cubic Mg2AuZn [Fm-3m, #225] by r2SCAN -> states at Fermi level with spin-orbit coupling 0.27 per eV per atom
rhombohedral Ba2Pt6GaAl [R-3m, #166] by r2SCAN -> resistivity times mean free path along worst axis 186 ×10⁻¹⁶ Ω m²
rhombohedral ordered Hg0.5Zn0.5Te [R3m, #160] by r2SCAN+rVV10 -> distance to the next valence band 0.00 eV
monoclinic La2AgGa2 [C2/m, #12] by r2SCAN -> interband ε2 (3 eV) 8.7, interband ε2 (5 eV) 8.1